Simulation summary

* Zr12MnNiTe4 [P-62m]: revPBE (remark: doubtful: it includes the strain energy of another functional's geometry) mixing enthalpy with respect to P-62m Zr6MnTe2 and P-62m Zr6NiTe2 -3.616 meV atom⁻¹